Calculated properties

According to r2SCAN, a Zn atom (with a share of the trapped electrons; neighbours O at 1.94, 2.00 and 2.20 Å; nearest metal In at 2.67 Å; 1.86 Å from the defect) at an O vacancy (charge 0; the missing O was bonded to 2 In, 1 Ga and 1 Zn; nearest metals In at 1.8 Å, Zn at 1.9 Å, Ga at 2.2 Å, In at 2.7 Å and Zn at 3.2 Å) in InGaZnO4 (amorphous) (remark: such values missed their lab check; a learned potential made the glass) has a ⁶⁷Zn NMR quadrupolar coupling parameter C_Q of 18.7 MHz and an electric field gradient asymmetry parameter of 0.86.